Computed values

Mg$_{3}$Pt$_{2}$Sn$_{2}$ [No. 194], Cu-on-Mg substitution (Cu$_{\mathrm{Mg}}$) (11-fold site), substituted fraction x = 1/18 by GGA-PBEsol => substitution energy 0.50 eV
Pt3Al2 [P63/mmc], (0001) surface, 19.4 Å film by GGA-PBEsol => surface energy γ 1.30 J m⁻²
MnNi$_{3}$S$_{4}$ [No. 215], N-on-S substitution (N$_{\mathrm{S}}$), substituted fraction x = 1/16 by PBEsol+DMFT => largest long-lived d-shell local moment in the paramagnetic state 0.174 μB, highest instantaneous on-site magnetic moment of the d electrons 2.008 μB
Rh$_{2}$PtSn [No. 123] by r2SCAN+SOC => electronic DOS in a window of about ±0.4 eV centered on the Fermi energy 0.780 states/eV per atom
B6P5Sb [Cm], S substituting for P (site 4 of 5), 1 in 10 by r2SCAN meta-GGA => a-axis length 17.02 Å, length of lattice vector b 3.294 Å, c 5.745 Å, average distance from the dopant site to its 4 nearest neighbors 2.022 Å, change in cell volume per atom -0.070 %
ScCd$_{3}$InO$_{6}$ [No. 160], Zn-on-Cd substitution (Zn$_{\mathrm{Cd}}$) (site 2 of 3), substituted fraction x = 1/12 by r2SCAN+rVV10 => substitution energy -0.91 eV
Zr4S5SeTe2 [Pm] by rVV10 => E$_{form}$ -1.43 eV/atom
Sc2Ti2Sn2O [I4/mmm], N substituting for O, 1 in 5 by r2SCAN meta-GGA => a-axis length 4.157 Å, c 14.89 Å, average distance from the dopant site to its 4 nearest neighbors 2.057 Å, change in cell volume per atom 0.070 %
PdSnSe2, (11-20) film, about 8 Å thick (on the ordered crystal's own axes) by mBEEF => work function 4.64 eV
NbCrN(110) slab [No. 129], film 10.6 angstroms in thickness by PET-OMat-S (machine-learned potential) => surface energy γ 1.59 J m⁻²
Y$_{4}$ZnSe$_{3}$ [No. 221], neutral interstitial Se (Se$_{\mathrm{i}}$), 32-atom supercell by HSE06 hybrid DFT => calculated electronic gap between occupied and empty levels 0.000 eV
VW$_{4}$Sn [No. 38] by PET-MAD-S 1.6 (machine-learned potential) => B$_{0}$ 229 GPa
Pt$_{2}$NiZn(100) slab [No. 139], film 7.8 angstroms in thickness by HSE06 hybrid DFT => magnetization M 0.41 μB/atom
Pd$_{2}$Al(100) slab [No. 62], film 8.1 angstroms in thickness by HSE06 hybrid DFT => calculated bandgap energy 0.00 eV
TlMnSbI$_{6}$(11$\bar{2}$0) slab [No. 149], film 15.0 angstroms in thickness by HSE06 hybrid DFT => magnetization M 0.56 μB/atom
AgSn$_{2}$As$_{3}$ [No. 9] by PET-MAD-S 1.6 (machine-learned potential) => polycrystalline shear modulus in the Voigt-Reuss-Hill approximation 18.13 GPa, VRH-averaged elastic modulus E 48.86 GPa, isotropic Poisson ratio (VRH) 0.347, v$_{L}$ (polycrystal) 3.701 km/s, transverse acoustic velocity v$_{T}$ in polycrystalline form 1.791 km/s, Θ$_{D}$ (elastic) 197.6 K
SrCaAu$_{2}$Ga$_{2}$(11$\bar{2}$0) slab [No. 164], film 4.6 angstroms in thickness by HISS => calculated bandgap energy 0.00 eV
WInO$_{4}$(001) slab [No. 14], film 10.6 angstroms in thickness by MS1 => ionization potential (IP) 6.04 eV
Co2Ge3O8 [C2/m], (100) surface, 9.5 Å film by PBEsol+DMFT => largest long-lived d-shell local moment in the paramagnetic state 2.912 μB, highest instantaneous on-site magnetic moment of the d electrons 2.929 μB
InGa$_{7}$Sb$_{8}$ [No. 8], Bi-on-Sb substitution (Bi$_{\mathrm{Sb}}$) (site 8 of 8), substituted fraction x = 1/24 by HSE06 hybrid DFT => substitution energy 0.44 eV
NdSbTe [P4/nmm], (001) surface, 9.2 Å film by r2SCAN meta-GGA (remark: doubtful) => surface energy γ 0.36 J m⁻²
Ca$_{3}$Mg$_{4}$(10$\bar{1}$0) slab [No. 176], film 8.1 angstroms in thickness by TM => electronic DOS in a window of about ±0.2 eV centered on the Fermi energy 0.884 states/eV per atom
Pt$_{2}$GeSn(100) slab [No. 59], film 7.9 angstroms in thickness by MS-B86bl => work function 4.57 eV
Sc$_{6}$C$_{2}$PSe$_{3}$ [No. 2], neutral vacancy on the C sublattice (V$_{\mathrm{C}}$), 36-atom cell, chemical potentials of the pure elements by SevenNet-l3i5 (machine-learned potential) => defect formation energy 1.26 eV